When CoMn₄N₄ (I4/m) is calculated with DFT-r2SCAN, the magnetic moment per atom is 0.00 μB per atom.
When the (0001) surface of Li3LaAs2 (R-3m) is calculated with DFT-r2SCAN, the surface formation energy is 0.10 J m⁻².